1. Zn3As2 (space group Pnn2, no. 34): r2SCANh net magnetization 0.0 Bohr magnetons per atom
2. Ba3Ta2Nb4Si4O26 (space group Cm, no. 8): r²SCAN net magnetization 0.0 Bohr magnetons per atom
3. CaNb2O6 (space group C2/m, no. 12): r2SCAN+U net magnetization 0.0 Bohr magnetons per atom
4. CrF2 (space group Pbcn, no. 60): r2SCAN+U net magnetization 1.3 Bohr magnetons per atom
5. BiPtO (space group P4/nmm, no. 129): r²SCAN net magnetization 0.0 Bohr magnetons per atom
6. ordered Mg0.5Zn0.5S (space group P3m1, no. 156): HSE06 net magnetization 0.0 Bohr magnetons per atom
7. Rb4NaLu3Ta2O12 (space group C2, no. 5): r2SCANh net magnetization 0.0 Bohr magnetons per atom
8. Ta3SiC (space group Cmcm): r²SCAN net magnetization 0.0 Bohr magnetons per atom